{"formula": "ordered AlAs0.5P0.25Sb0.25", "sg": "Pm", "xc": "DFT (PBEsol)", "remark": "doubtful: it includes the strain energy of another functional's geometry", "formation energy referenced to the Pmm2 phases of Al4As3Sb and Al4P3Sb [meV/atom]": 3.968}